gas-phase reaction Ga(C<sub>2</sub>H<sub>5</sub>)<sub>3</sub> + CH<sub>3</sub>OH → Ga(C<sub>2</sub>H<sub>5</sub>)<sub>2</sub>(CH<sub>3</sub>O) + C<sub>2</sub>H<sub>6</sub> | r2SCAN-D4//ωB97X-D3(BJ) | enthalpy change of the reaction at 298 K: -99.9 kJ mol⁻¹
gas-phase reaction AlHBr2 → AlHBr + Br | r2SCAN+rVV10//PBE0-D3(BJ) (remark: not checked against measurements) | reaction enthalpy Δ<sub>r</sub>H at T = 298 K: 414.9 kJ mol⁻¹
gas-phase reaction Mg(acac)2 + H2O → Mg(OH)(acac) + Hacac, acac: acetylacetonato | r2SCAN-D4//PBE0-D3(BJ) (remark: not checked against measurements) | reaction enthalpy ΔH<sub>r</sub> at T = 298 K: 139.2 kJ mol⁻¹
gas-phase abstraction Ni(EtCp)2 + H → Ni(cyclo[C(CHCH3)CHCHCHCH])(EtCp) + H2 | r2SCAN-D4//ωB97X-D3(BJ) (remark: the same calculation in ωB97M-V missed its lab check on transition metals' reaction enthalpies) | enthalpy change of the reaction at 298 K: -111.4 kJ mol⁻¹